{"formula": "Zr₆CP₂", "sg": "C2/m", "xc": "r²SCAN", "C44 [GPa]": 96.8, "C55 [GPa]": 70.2, "C66 [GPa]": 94.4, "C15 [GPa]": -6.4, "C25 [GPa]": 1.8, "C35 [GPa]": 5.9}
{"formula": "La₃Cu₂Ga₄", "sg": "Cm", "xc": "r²SCAN", "C46 [GPa]": -5.8}
{"formula": "Ca(NH₃)₂Cl₂", "sg": "Imma", "xc": "r2SCAN+rVV10", "C44 [GPa]": 7.2, "C55 [GPa]": 12.9, "C66 [GPa]": 5.0}
{"formula": "PbBi₄Te₇", "sg": "P3̄m1", "xc": "r2SCAN+rVV10", "C11 [GPa]": 71.0, "C12 [GPa]": 18.9, "C13 [GPa]": 20.3, "C33 [GPa]": 35.1, "C44 [GPa]": 22.9, "C14 [GPa]": 11.8}